Calculated properties

SevenNet-l3i5 (machine-learned potential) predicts that SnSe2O6 (space group P21/c) (+1.2% equibiaxial strain in (100)) (remark: without LO-TO splitting) has a maximum zone-center phonon frequency (no LO-TO splitting) of 830 cm-1.

GFN1-xTB (tight binding) predicts that rock-salt TiC (uniaxial [110] strain of +1.5%) has a lowest zone-centre optic mode frequency (negative when imaginary) of 358.9 cm-1.

r²SCAN gives ZnRh2In (space group Fm-3m) a ΔH_f of -0.50 eV atom⁻¹.

r²SCAN gives PdAl2F6 (space group Fm-3m) (constrained to the PdTl2F6 lattice) a lowest zone-centre optic mode frequency (negative when imaginary) of -88.67 cm-1 and an optical birefringence (extraordinary minus ordinary) of 0.000.

r²SCAN gives PdNiCuIn (space group I-4m2) a density ρ of 10.09 g/cm3, a mean NN distance of 2.677 angstrom, a cell parameter a of 3.960 angstrom, a unit cell dimension c of 7.209 angstrom and an average of the 12 shortest interatomic distances from the In site of 2.718 angstrom.

PET-OMat-S (machine-learned potential) gives Bi2InSbSe6 (space group Pm) a mean atomic volume of 30.5 Å^3/atom.

vdW-DF-cx predicts that CaCdSe2 (space group P4/mmm) has a mean density of states in a window of roughly ±0.2 eV centred on E_F of 0.161 states/eV per atom and a ⟨v_F⟩ of 3.139 10⁵ m/s.

r²SCAN predicts that Be3Hg2ZnSe6 (space group P3m1) has a ΔH_f of -0.58 eV atom⁻¹.

r²SCAN predicts that Zr2S (space group P-3m1) has a cell parameter a of 3.530 angstrom, a unit cell dimension c of 5.652 angstrom, a density ρ of 5.841 g/cm3 and a mean NN distance of 2.584 angstrom.

HSE predicts that TiNbP2 (space group R3m) has a ΔH_f of -1.14 eV atom⁻¹.

r²SCAN predicts that SrAg2InGe (space group Imm2) has a mean atomic volume of 23.4 Å^3/atom.

r²SCAN gives Mn2B (space group I4/mcm) (on the lattice of Co2B) a mean density of states in a window of roughly ±0.2 eV centred on E_F of 0.960 states/eV per atom.

MACE-MPA-0 (machine-learned potential) predicts that Au2AgNiIn2 (space group C2) has a mean atomic volume of 18.9 Å^3/atom.

GGA-PBEsol gives CsH2N (space group Cm) (+2% equibiaxial strain in (100)) (remark: without LO-TO splitting) a maximum zone-center phonon frequency (no LO-TO splitting) of 3362 cm-1.

r²SCAN gives LaOs2Al2B (space group P4/mmm) a mean density of states in a window of roughly ±0.2 eV centred on E_F of 0.324 states/eV per atom, a polarization-averaged intraband plasma energy of 2.821 eV, a basal-plane Drude plasma energy ħω_p of 2.602 eV, a bare c-axis plasma frequency ω_p,c of 3.215 eV, a (ρλ)_avg over directions of 26.94 10⁻¹⁶ Ω m² and a product of resistivity and electron mean free path in the ab plane of 27.05 10⁻¹⁶ Ω m².

LDA predicts that In3IrAu2 (space group P4/mmm) has a mean density of states in a window of roughly ±0.2 eV centred on E_F of 0.361 states/eV per atom.

N12 gives CdHg3Te4 (space group P-4m2) (constrained to the MgHg3Te4 lattice) a lowest zone-centre optic mode frequency (negative when imaginary) of 21.70 cm-1.

LDA predicts that InGeO3 (space group P-31m) has a ΔH_f of -1.75 eV atom⁻¹.

GGA-PBEsol predicts that BaV2P2 (space group I4/mmm) has a resistivity ρ at 300 K of 31.6 micro-ohm cm.

r²SCAN predicts that TiAlCu2 (space group P4/nmm) has a calculated electronic band gap of 0.00 eV.

BEEF-vdW gives Au2Hg2Sc2TeS5 (space group P1) a hole effective mass m_h* harmonically averaged over directions of 1.459 m_e.

HSE gives NaBaAs (space group P63/mmc) a calculated direct band gap of 0.245 eV.

HSE gives ScZn2 (space group P6/mmm) (-1% biaxial strain in the (0001) plane) a lowest zone-centre optic mode frequency (negative when imaginary) of 115.3 cm-1.

SevenNet-0 (machine-learned potential) gives BaBSe3 (space group P1) (remark: without LO-TO splitting) a maximum zone-center phonon frequency (no LO-TO splitting) of 732 cm-1.